DFT results

At the r2SCAN meta-GGA level, Sn3InAg2Zr2 (#69) shows a density of states within about 0.4 eV of the Fermi level of 0.431 states/eV per atom and an energy of mixing from ZrAgIn2 and ZrAgSn2 in the P4/mmm structure of -7.043 meV/atom. At the r2SCAN+SOC level, the (101) facet of Au4Pd2Ca (#139) (d_slab = 8.4 Å) shows a work function of 5.0 eV. At the r2SCAN meta-GGA level, a (11-20) slab of CoFe2Mn (approx. thickness 7 Å, Ni instead of the outermost Mn) shows a density of states within about 0.2 eV of the Fermi level of 0.889 states/eV per atom, a spin polarisation near the Fermi level of -56.90 % and a largest spin moment on one atom of 3.020 μB. According to r2SCAN-L, a neutral Si-on-Ir antisite in LaIrSiP (P4/nmm) (32-atom cell) has a density of states within about 0.4 eV of the Fermi level of 0.347 states/eV per atom. According to r2SCAN+D3(BJ), a sheet of Hf3ZrSe6Te2 (Cm) (1 layer) has an electron affinity of 4.9 eV. According to HSE03+SOC, a neutral Ta vacancy (11-fold site) in Ta5Al3 (Fmmm) (32-atom cell) has a density of states within about 0.4 eV of the Fermi level of 0.442 states/eV per atom. At the r2SCAN meta-GGA level, Al3Ti2 (#83) shows a lattice constant a of 6.291 Å and a lattice constant c of 4.017 Å. According to HSE06 hybrid DFT, Cs2RuF2IBr3 (Fmm2) has a formation energy of -1.6 eV per atom. According to N12-SX, the (100) facet of ordered In0.8Al0.2As (#82) (d_slab = 14.2 Å) has a calculated smallest direct gap of 1.539 eV. According to optB88-vdW, antimony replacing silicon in α-FeSi2 (substitution level 1/36) has a density of states within about 0.4 eV of the Fermi level of 0.463 states/eV per atom. According to HISS, L12 Ni3Ge has a density of states within about 0.4 eV of the Fermi level of 0.419 states/eV per atom. At the r2SCAN+D3(BJ)-ATM level, sulfur replacing selenium (3-fold site) in a sheet of As2Se3 (substitution level 1/27) shows a substitution energy of 0.0 eV.